ZrNiSb (Pnma, no. 62), r2SCAN-optimized geometry with lattice parameters b < a < c
functional: r2SCAN + Boltzmann transport with a constant mean free path
remark: this method missed its lab check
Hall carrier concentration n_H at 295 K (from the magnitude of the mean R_H): 1.72 ×10²² cm⁻³
Hall mobility at 295 K divided by the mean free path in nm: 1.69 cm² V⁻¹ s⁻¹

Li2Ca2Ta3O10 (I4/mmm, no. 139), relaxed using the r2SCAN functional
functional: LAK + Boltzmann transport with a constant mean free path
remark: the same calculation in r2SCAN missed its lab check; so anisotropic that a polycrystal's value can lie far from the mean; numerically unsure, as it hardly conducts in one direction
Hall carrier concentration n_H at 295 K (from the magnitude of the mean R_H): 0.222 ×10²² cm⁻³

Sr2Au6Ga3 (R-3c, no. 167), relaxed using the r2SCAN functional
functional: r2SCAN + Boltzmann transport with a constant mean free path
remark: this method missed its lab check
Hall carrier concentration n_H at 295 K (from the magnitude of the mean R_H): 0.880 ×10²² cm⁻³
Hall mobility at 295 K divided by the mean free path in nm: 2.66 cm² V⁻¹ s⁻¹

Zr3O (R32, no. 155), relaxed using the r2SCAN functional
functional: HSE06 + Boltzmann transport with a constant mean free path
remark: the same calculation in r2SCAN missed its lab check; so anisotropic that a polycrystal's value can lie far from the mean
Hall carrier concentration n_H at 295 K (from the magnitude of the mean R_H): 0.848 ×10²² cm⁻³
Hall mobility at 295 K divided by the mean free path in nm: 1.58 cm² V⁻¹ s⁻¹

β-LiAg (Pm-3m, no. 221), relaxed using the r2SCAN functional
functional: r2SCAN with spin–orbit coupling + Boltzmann transport with a constant mean free path
remark: the same calculation in r2SCAN missed its lab check
Hall carrier concentration n_H at 295 K (from the magnitude of the mean R_H): 5.23 ×10²² cm⁻³
Hall mobility at 295 K divided by the mean free path in nm: 1.21 cm² V⁻¹ s⁻¹

V2CAs (P63/mmc), r2SCAN structure
functional: r2SCAN with spin–orbit coupling + Boltzmann transport with a constant mean free path
remark: the same calculation in r2SCAN missed its lab check
Hall carrier concentration n_H at 295 K (from the magnitude of the mean R_H): 3.89 ×10²² cm⁻³
Hall mobility at 295 K divided by the mean free path in nm: 1.38 cm² V⁻¹ s⁻¹

Ba2Cu3P4 (Ibam, no. 72), structure optimized with r2SCAN, axes chosen so that b > a > c
functional: r2SCAN with spin–orbit coupling + Boltzmann transport with a constant mean free path
remark: the same calculation in r2SCAN missed its lab check
Hall carrier concentration n_H at 295 K (from the magnitude of the mean R_H): 0.637 ×10²² cm⁻³
Hall mobility at 295 K divided by the mean free path in nm: 3.34 cm² V⁻¹ s⁻¹

YPdGa2 (Cmcm, no. 63), r²SCAN geometry, a < c < b setting
functional: LAK + Boltzmann transport with a constant mean free path
remark: the same calculation in r2SCAN missed its lab check
Hall carrier concentration n_H at 295 K (from the magnitude of the mean R_H): 1.52 ×10²² cm⁻³
Hall mobility at 295 K divided by the mean free path in nm: 2.60 cm² V⁻¹ s⁻¹

MgGa2 (P63/mmc, no. 194), relaxed using the r2SCAN functional
functional: PBEsol + Boltzmann transport with a constant mean free path
remark: the same calculation in r2SCAN missed its lab check
Hall carrier concentration n_H at 295 K (from the magnitude of the mean R_H): 1.87 ×10²² cm⁻³
Hall mobility at 295 K divided by the mean free path in nm: 2.35 cm² V⁻¹ s⁻¹

Sc4BCl6 (Pbam, no. 55), structure optimized with r2SCAN, axes chosen so that b > a > c
functional: HSE06 + Boltzmann transport with a constant mean free path
remark: the same calculation in r2SCAN missed its lab check; so anisotropic that a polycrystal's value can lie far from the mean
Hall carrier concentration n_H at 295 K (from the magnitude of the mean R_H): 0.0512 ×10²² cm⁻³

B2 MgTl, relaxed using the r2SCAN functional
functional: r2SCAN with spin–orbit coupling + Boltzmann transport with a constant mean free path
remark: the same calculation in r2SCAN missed its lab check
Hall carrier concentration n_H at 295 K (from the magnitude of the mean R_H): 10.0 ×10²² cm⁻³
Hall mobility at 295 K divided by the mean free path in nm: 0.617 cm² V⁻¹ s⁻¹

Cu2HgSnTe4 (I-42m), r2SCAN structure
functional: r2SCAN with spin–orbit coupling + Boltzmann transport with a constant mean free path
remark: the same calculation in r2SCAN missed its lab check; without dispersion, so weakly bound layers or chains may lie too far apart; its Fermi surface is small, so slight doping could change this greatly; it has a gap, or nearly one, in some functional, so may be no metal
Hall carrier concentration n_H at 295 K (from the magnitude of the mean R_H): 0.0422 ×10²² cm⁻³
Hall mobility at 295 K divided by the mean free path in nm: 3.30 cm² V⁻¹ s⁻¹

Sc9Ni5Ge8 (Immm, no. 71), r2SCAN-relaxed structure, a < b < c
functional: r2SCAN with spin–orbit coupling + Boltzmann transport with a constant mean free path
remark: the same calculation in r2SCAN missed its lab check; may not be converged; so anisotropic that a polycrystal's value can lie far from the mean
Hall carrier concentration n_H at 295 K (from the magnitude of the mean R_H): 2.81 ×10²² cm⁻³
Hall mobility at 295 K divided by the mean free path in nm: 0.846 cm² V⁻¹ s⁻¹

Cu3Au-type Pt3Zn, relaxed using the r2SCAN functional
functional: HSE06 + Boltzmann transport with a constant mean free path
remark: the same calculation in r2SCAN missed its lab check
Hall carrier concentration n_H at 295 K (from the magnitude of the mean R_H): 22.7 ×10²² cm⁻³
Hall mobility at 295 K divided by the mean free path in nm: 0.367 cm² V⁻¹ s⁻¹

NiPdGe (P4/nmm, no. 129), relaxed using the r2SCAN functional
functional: HSE06 + Boltzmann transport with a constant mean free path
remark: the same calculation in r2SCAN missed its lab check; the mean Hall coefficient's sign depends on the scattering that is assumed
Hall carrier concentration n_H at 295 K (from the magnitude of the mean R_H): 1.06 ×10²² cm⁻³
Hall mobility at 295 K divided by the mean free path in nm: 2.26 cm² V⁻¹ s⁻¹

AlB2-type titanium diboride (P6/mmm, no. 191), relaxed using the r2SCAN functional
functional: r2SCAN + Boltzmann transport with a constant mean free path
remark: this method missed its lab check
Hall carrier concentration n_H at 295 K (from the magnitude of the mean R_H): 0.316 ×10²² cm⁻³
Hall mobility at 295 K divided by the mean free path in nm: 8.76 cm² V⁻¹ s⁻¹

Bi4I (C2/m, no. 12), relaxed using the r2SCAN functional, b the shortest axis and a the longest
functional: r2SCAN with spin–orbit coupling + Boltzmann transport with a constant mean free path
remark: the same calculation in r2SCAN missed its lab check; without dispersion, so weakly bound layers or chains may lie too far apart; the mean Hall coefficient's sign depends on the scattering that is assumed; so anisotropic that a polycrystal's value can lie far from the mean
Hall carrier concentration n_H at 295 K (from the magnitude of the mean R_H): 0.275 ×10²² cm⁻³
Hall mobility at 295 K divided by the mean free path in nm: 3.88 cm² V⁻¹ s⁻¹

CaAuIn2 (Cmcm), r2SCAN structure, axes a < c < b
functional: PBEsol + Boltzmann transport with a constant mean free path
remark: the same calculation in r2SCAN missed its lab check
Hall carrier concentration n_H at 295 K (from the magnitude of the mean R_H): 4.70 ×10²² cm⁻³
Hall mobility at 295 K divided by the mean free path in nm: 0.678 cm² V⁻¹ s⁻¹

Ta3B2 (P4/mbm, no. 127), relaxed using the r2SCAN functional
functional: r2SCAN + Boltzmann transport with a constant mean free path
remark: this method missed its lab check
Hall carrier concentration n_H at 295 K (from the magnitude of the mean R_H): 2.20 ×10²² cm⁻³
Hall mobility at 295 K divided by the mean free path in nm: 1.88 cm² V⁻¹ s⁻¹

θ-CuGa2, relaxed using the r2SCAN functional
functional: r2SCAN + Boltzmann transport with a constant mean free path
remark: this method missed its lab check; the bands' parts of the mean Hall coefficient nearly cancel, so unequal scattering could change even its sign
Hall carrier concentration n_H at 295 K (from the magnitude of the mean R_H): 53.2 ×10²² cm⁻³
Hall mobility at 295 K divided by the mean free path in nm: 0.117 cm² V⁻¹ s⁻¹

Lu2Ni12As7 (P-6, no. 174), relaxed using the r2SCAN functional
functional: HSE06 + Boltzmann transport with a constant mean free path
remark: the same calculation in r2SCAN missed its lab check; so anisotropic that a polycrystal's value can lie far from the mean
Hall carrier concentration n_H at 295 K (from the magnitude of the mean R_H): 0.867 ×10²² cm⁻³
Hall mobility at 295 K divided by the mean free path in nm: 2.85 cm² V⁻¹ s⁻¹

tetragonal Nb5Ge3, relaxed using the r2SCAN functional
functional: HSE06 + Boltzmann transport with a constant mean free path
remark: the same calculation in r2SCAN missed its lab check
Hall carrier concentration n_H at 295 K (from the magnitude of the mean R_H): 4.54 ×10²² cm⁻³
Hall mobility at 295 K divided by the mean free path in nm: 0.555 cm² V⁻¹ s⁻¹

TiFe (Pm-3m, no. 221), relaxed using the r2SCAN functional
functional: LAK + Boltzmann transport with a constant mean free path
remark: the same calculation in r2SCAN missed its lab check
Hall carrier concentration n_H at 295 K (from the magnitude of the mean R_H): 1.59 ×10²² cm⁻³
Hall mobility at 295 K divided by the mean free path in nm: 1.57 cm² V⁻¹ s⁻¹

hexagonal dinickel silicide, relaxed using the r2SCAN functional
functional: LAK + Boltzmann transport with a constant mean free path
remark: the same calculation in r2SCAN missed its lab check; the lattice has imaginary phonons at 295 K in one or more functionals
Hall carrier concentration n_H at 295 K (from the magnitude of the mean R_H): 8.31 ×10²² cm⁻³
Hall mobility at 295 K divided by the mean free path in nm: 0.913 cm² V⁻¹ s⁻¹